1. RbZn2BO3Cl2 (space group R32): PBEsol bulk modulus 33 GPa
2. YSi2Ge2 (space group P-3m1): PBEsol calculated band gap 0.00 eV
3. V5Au (space group Cmmm): SevenNet-l3i5 (machine-learned potential) Hill shear modulus 46.87 GPa, VRH Young's modulus 129.1 GPa, isotropic Poisson ratio (VRH) 0.377, isotropic aggregate VP 5.189 km/s, aggregate shear-wave velocity VS 2.308 km/s, elastic Debye temperature θD 320.2 K
4. ordered Cs1.5K0.5AuP (space group Pm): PBE0 calculated band gap 2.04 eV
5. K2ThBr6 (space group P-31m), -1% uniaxial strain along [11-20]: rVV10 E(ε) − E(0) 0.139 meV atom⁻¹, applied uniaxial stress (σ > 0 for tension) -0.114 GPa
6. LaTi2AlC (space group P4/mmm): PBEsol lowest optical-branch frequency at the BZ center (negative for an imaginary mode) -158.3 1/cm
7. ordered Ga0.5Al0.5BSb2 (space group Amm2): r2SCAN heat of formation 0.21 eV atom⁻¹
8. HgHfN2 (space group R-3m): r2SCAN orientationally averaged effective hole mass (harmonic average) 0.487 m_e
9. MgCaO2 (space group Pmmn): HSE06 calculated band gap 5.91 eV
10. SrAg2Si2 (space group I4/mmm): r2SCAN basal-plane ρe-ph at room temperature 12.23 micro-ohm cm, phonon contribution to the c-axis resistivity at room temperature 7.731 micro-ohm cm, electron-phonon coupling strength λ 0.260, electron mean free path (EMFP) at room temperature 15.29 nm
11. Pd3Zn (space group Pm-3m), +0.75% biaxial strain in the (001) plane: PBEsol calculated band gap 0.00 eV
12. NbPt3 (space group Pm-3m): PET-OMAD-S (machine-learned potential) bulk modulus 247 GPa
13. KErTe2 (space group R-3m): r2SCAN (remark: doubtful: the cell isn't fully relaxed) heat of formation -1.78 eV atom⁻¹
14. SrRhGa6 (space group P4/mmm): PBEsol cell volume per atom 18.8 A^3/atom
15. Ca4ZnCuO6 (space group C2/m): r2SCAN ⟨d⟩ from the Ca site to its 7 NNs 2.461 Å
16. YNiSb (space group P63/mmc), cell parameters taken from YNiAs: PBEsol (remark: without LO-TO splitting) top zone-centre optical mode 355 1/cm
17. Ca4NBiTe (space group Cmcm): PET-OMat-S (machine-learned potential) heat of formation -1.18 eV atom⁻¹
18. CuTlI4 (space group I-4): TPSSh calculated minimum direct band gap 1.052 eV
19. Co3Al2 (space group R-3m): MACE-MPA-0 (machine-learned potential) lowest optical-branch frequency at the BZ center (negative for an imaginary mode) 95.56 1/cm
20. A15 Ti3Sb: r2SCAN+SOC N(E) within ~0.4 eV of EF 1.402 states/eV per atom
21. BaSrCuZn (space group R3m): PBEsol ab-plane ρ × λ 15.70 10⁻¹⁶ Ω m², (ρλ)_c 24.39 10⁻¹⁶ Ω m², isotropic Poisson ratio (VRH) 0.313, isotropic aggregate VP 2.625 km/s, aggregate shear-wave velocity VS 1.371 km/s, elastic Debye temperature θD 141.9 K
22. Zr4RuRh (space group P4/mmm): SevenNet-0 (machine-learned potential) lowest optical-branch frequency at the BZ center (negative for an imaginary mode) 15.71 1/cm
23. AgCuSc2S4 (space group I-42m): r2SCAN εs 9.8
24. CdTe (space group P3m1): PBEsol calculated minimum direct band gap 0.655 eV; vs observed: CdTe (zinc blende, F-43m): band gap 1.5 eV